Simulation summary

At the r²SCAN level, the Mn₄GaGe(001) surface in P4/nmm, #129 shows a γ_surf of 1.51 J/m².

According to r²SCAN, the Ti₆Co₁₆Si₇(111) surface in Fm-3m, #225 has a γ_surf of 2.43 J/m².

At the r²SCAN+rVV10 level, the BiRuO₄(20-1) surface in C2, #5 (remark: perhaps lowered by a distortion) shows a γ_surf of 0.89 J/m².

At the r²SCAN level, the Mn₂Cu(001) surface in I4/mmm, #139 shows a γ_surf of 2.10 J/m².

At the r²SCAN level, the YZr₄O₉(1-11) surface in P1, #1 (remark: may be polar) shows a γ_surf of 1.10 J/m².

At the r²SCAN+rVV10 level, the In₇P₅S₃(10-14) surface in R3m, #160 shows a γ_surf of 0.74 J/m².

At the r²SCAN level, the ZnAt₂(01-12) surface in P-3m1, #164 shows a γ_surf of 0.05 J/m².

According to r²SCAN, the Pd₃Se₄(311) surface in Fd-3m, #227 has a γ_surf of 0.63 J/m².

According to r²SCAN, the tau-MnAl(100) surface has a γ_surf of 1.91 J/m².

At the r²SCAN level, the (31-1) surface of B2S3 in C2 (remark: may be polar) shows a γ_surf of 0.20 J/m².

At the r²SCAN level, the LiCuP₂N₄(110) surface in I-4, #82 shows a γ_surf of 2.26 J/m².

According to GGA-PBEsol, the Nb₂Mn₃Be(11-20) surface in R-3m, #166 (spin polarization neglected) has a γ_surf of 3.13 J/m².